Calculations on a two-dimensional structure of CdCl₂ with r²SCAN yield an effective mass of electrons of 0.47 m₀.
Calculations on a two-dimensional structure of ZrNBr (biaxially strained in plane by +1%) with GGA-PBEsol yield an electron affinity χ of 4.68 eV.